According to r2SCAN, Fe3Ni (P4/mmm) has a field gradient Vzz (Ni) of -0.01 ×10²¹ V/m².

According to r2SCAN+SOC, BaPb2SnBr8 (P2/m) has a valence spin splitting of 0.00 meV, a valence spin splitting coefficient α of 0.00 eV Å, a conduction spin splitting of 0.00 meV and a conduction spin splitting coefficient α of 0.00 eV Å.